First-principles data

Task: estimate the HSE06 result for a normal Si-Si bond with added fluorine near the Si(001)/SiO₂ interface in model 2 (1.9 Å deep in Si, measured from interface 1) (remark: one site in one model; the passivant doesn't stay bonded at the defect; the defect moves or rebonds away from this site; its rebonding leaves an atom further out short of a bond; not checked against measurements).
Answer: energy cost of moving the bound F to an interstitial site 7.2 Å into the Si when the Fermi level lies at the Si conduction band minimum (CBM) 1.21 eV